{"compound": "AuAg4Al", "space_group": "Cmmm", "method": "r2SCAN+SOC", "heat of formation [eV atom⁻¹]": -0.09}
{"compound": "hexagonal AuAgCa₂As₂", "space_group": "P6̄m2", "method": "HSE", "remark": "doubtful: it includes the strain energy of another functional's geometry", "heat of formation [eV atom⁻¹]": -0.89}
{"compound": "tetragonal Mo₄WSi₃", "space_group": "I4/mcm", "method": "PET-OMat-S (machine-learned potential)", "heat of formation [eV atom⁻¹]": -0.36}
{"compound": "rhombohedral Co₈Ti₃Sc", "space_group": "R3m", "method": "GGA-PBEsol", "heat of formation [eV atom⁻¹]": -0.35}
{"compound": "orthorhombic In₃PtPrMg", "space_group": "Pmma", "method": "r²SCAN", "remark": "doubtful: it includes the strain energy of another functional's geometry", "heat of formation [eV atom⁻¹]": -0.75}
{"compound": "trigonal InAg₆Sr₂", "space_group": "P3̄m1", "method": "GGA-PBEsol", "heat of formation [eV atom⁻¹]": -0.21}
{"compound": "monoclinic Ti₄W₂VNbC₈", "space_group": "C2/m", "method": "GGA-PBEsol", "heat of formation [eV atom⁻¹]": -0.63}
{"compound": "In2ZrCl6", "space_group": "C2/m", "method": "PET-MAD-S 1.6 (machine-learned potential)", "remark": "doubtful", "heat of formation [eV atom⁻¹]": -1.66}
{"compound": "BaSr3O8", "space_group": "Pmm2", "method": "AM05", "remark": "doubtful: it includes the strain energy of another functional's geometry", "heat of formation [eV atom⁻¹]": -1.83}
{"compound": "triclinic ordered Zn₀.₅Cd₀.₅GeAs₂", "space_group": "P1", "method": "r2SCAN+rVV10", "remark": "doubtful: it includes the strain energy of another functional's geometry", "heat of formation [eV atom⁻¹]": -0.16}
{"compound": "hexagonal Hf₂Si", "space_group": "P6̄2m", "method": "HSE", "remark": "doubtful: it includes the strain energy of another functional's geometry", "heat of formation [eV atom⁻¹]": -0.73, "expt.": "Hf2Si (I4/mcm): formation enthalpy = -190 kJ/mol, or -0.65 eV/atom (298 K)"}
{"compound": "tetragonal Ga₃CuEu", "space_group": "I4mm", "method": "r²SCAN", "remark": "not the ground state", "heat of formation [eV atom⁻¹]": -0.50}
{"compound": "triclinic W₂La₂O₉", "space_group": "P1̄", "method": "HSE", "remark": "doubtful: it includes the strain energy of another functional's geometry", "heat of formation [eV atom⁻¹]": -2.86, "expt.": "formation enthalpy = -3707 kJ/mol"}
{"compound": "tetragonal Pt₄RhPdTa₆", "space_group": "I4/mmm", "method": "r²SCAN", "heat of formation [eV atom⁻¹]": -0.59}
{"compound": "triclinic Cd₄Mg₂SSe₅", "space_group": "P1", "method": "PBEsol+D3(BJ)", "heat of formation [eV atom⁻¹]": -0.75}
{"compound": "monoclinic ordered Ga₀.₇₅Al₀.₂₅BN₂", "space_group": "Pm", "method": "DFT-LDA", "remark": "doubtful: it includes the strain energy of another functional's geometry", "heat of formation [eV atom⁻¹]": -1.03}